compound & space group & theory & result \\
\hline
LiFeVP4O14 & P1 & r2SCAN+U & spontaneous magnetization 0.27 T \\
Ba3SbO6 & R-3 & r²SCAN & spontaneous magnetization 0.066 T; spin polarization at EF -100 % \\
MgCrTiP3O12 & R3c & r2SCAN+U & spontaneous magnetization 0.16 T \\
AlFeMnNb & F-43m & r²SCAN & spontaneous magnetization 1.00 T; spin polarization at EF 39 % \\
In2CeNaBr6 & R3 & r2SCAN+U & spontaneous magnetization 0.032 T \\
VRuCl6 & P31m & r2SCAN+U+rVV10 & spontaneous magnetization 0.063 T \\
Hf2Co2In & Immm & r²SCAN & spontaneous magnetization 0.21 T; spin polarization at EF 41 % \\
UCaCsI6 & P-31c & r2SCAN+U & spontaneous magnetization 0.072 T \\
K3NaU2S6 & C2/m & r2SCAN+rVV10 & spontaneous magnetization 0.15 T; spin polarization at EF 100 % \\
HfU2S6 & C2/m & r2SCAN+rVV10 & spontaneous magnetization 0.20 T; spin polarization at EF 100 % \\
Eu4Cl9 & C2/c & r2SCAN+rVV10 & spontaneous magnetization 0.94 T; spin polarization at EF 100 % \\
InFe3Sr4O12 & Im-3m & r2SCAN+U & spontaneous magnetization 0.54 T; spin polarization at EF 71 % \\